DFT results

Compound  Case  Theory  Remark  Energy of the conduction valley at 0.25 of the way from K to H relative to the band edge (undoped host) [eV]  Change on doping in the energy of the conduction valley at 0.25 of the way from K to H relative to the band edge [eV]
hexagonal 2H-WS2 (P63/mmc) with S sites 1% occupied by As (3.7×10²⁰ dopants/cm³)  bulk layered material, ordered neutral dopants, lattice constants fixed at pristine r2SCAN+rVV10 values, SOC neglected  LAK on r2SCAN+rVV10 geometries  not checked against measurements  0.163  0.006